Crystal  Functional  Remark  Binding energy [meV/Å²]  Spacing [Å]  Interface dipole [eV]
In2Se3-tet/platinum disulfide bilayer  r²SCAN+rVV10  -  13.0  3.43  -0.0780
MgI2 on PtSSe  r²SCAN+rVV10  -  11.0  3.74  -0.122
InOCl on SnSe2  r²SCAN+rVV10  -  9.56  3.39  -0.0266
ZrS3 on WSeS  r²SCAN+rVV10  -  17.5  3.34  0.0154
magnesium chloride/platinum diselenide bilayer  r²SCAN+rVV10  -  10.4  3.43  -0.158
PtTe2 on MgAl2S4  r²SCAN+rVV10  -  12.7  3.63  0.165
antimony telluride/hafnium nitride bromide bilayer  r²SCAN+rVV10  -  13.7  3.63  0.0724
phosphorene/gallium(II) sulfide bilayer  r²SCAN+rVV10  -  15.2  3.47  0.0616
indium oxychloride/bismuth telluroiodide bilayer  r²SCAN+rVV10  -  8.61  3.50  -0.00997
tungsten disulfide/MoSTe bilayer  r²SCAN+rVV10  -  18.2  3.69  0.0999
lanthanum oxychloride/Mo₀.₂₅W₀.₇₅Se₂ bilayer  r²SCAN+rVV10  -  13.1  3.38  -0.0918
PtSe2 on PdSe2  r²SCAN+rVV10  -  15.6  3.26  0.0417
platinum disulfide/tungsten disulfide bilayer  r²SCAN+rVV10  -  16.2  3.41  0.0348
aluminum oxychloride/molybdenum diselenide bilayer  r²SCAN+rVV10  -  12.8  3.47  -0.0981
MoSSe on Bi2Te3  r²SCAN+rVV10  -  15.3  3.59  0.00102
MgI2 on InSe  r²SCAN+rVV10  -  9.99  3.66  -0.0824
MoSeTe/Mo₀.₅W₀.₅Se₂ bilayer  r²SCAN+rVV10  -  17.5  3.74  -0.0828
Mo₀.₂₅W₀.₇₅Te₂/platinum diselenide bilayer  r²SCAN+rVV10  -  16.2  3.67  -0.198
PtSSe/WTeSe bilayer  r²SCAN+rVV10  -  16.1  3.50  0.0115
CaFI on MoO3  r²SCAN+rVV10  unreliable, as it has next to no gap  7.49  3.20  -0.378
MoSTe/phosphorene bilayer  r²SCAN+rVV10  -  19.0  3.72  -0.128
PdS2 on BiOBr  r²SCAN+rVV10  -  12.6  3.30  0.0497
lanthanum oxyiodide/ZrSeS bilayer  r²SCAN+rVV10  -  11.3  3.56  -0.0914
MoSSe/MoTeSe bilayer  r²SCAN+rVV10  -  17.5  3.52  -0.0373
SnSb₂Te₄/hafnium nitride bromide bilayer  r²SCAN+rVV10  -  13.8  3.60  0.106
CdBr2 on GaGeTe  r²SCAN+rVV10  -  10.6  3.73  -0.00635
hafnium nitride chloride/platinum ditelluride bilayer  r²SCAN+rVV10  -  12.6  3.61  -0.151
ZrSeS/Mo₀.₅W₀.₅Se₂ bilayer  r²SCAN+rVV10  -  15.6  3.40  0.0921
boron nitride/WSTe bilayer  r²SCAN+rVV10  -  17.4  3.72  -0.165
WSTe/MoTeS bilayer  r²SCAN+rVV10  unreliable, as it has next to no gap  18.9  3.60  -0.554
magnesium iodide/Bi₂Te₂S bilayer  r²SCAN+rVV10  -  10.6  3.81  -0.0961
Mo0.75W0.25Te2 on HfSe2  r²SCAN+rVV10  -  15.5  3.68  -0.125